DFT results

nisbite (NiSb₂), (100) facet, 10.4 Å film by PBE -> mean distance to the nearest neighbour 2.502 Å, distance between the film's outermost nuclei 9.972 Å, shortest distance between two atoms 2.456 Å
GeCr2SiTe6 (space group R3), sheet, 2 layers by vdW-DF -> largest spin moment on one atom 3.392 μB
SbGaSe₂Te (space group Cm) by LDA -> energy of formation -0.26 eV per atom
CdI2-type FeBr2 (space group P-3m1), sheet, 2 layers by r2SCAN+rVV10 -> cleavage energy 0.24 J/m²